Computed values

Fe2Pt3 (Fdd2) by r2SCAN meta-GGA → magnetization M 1.54 μB/atom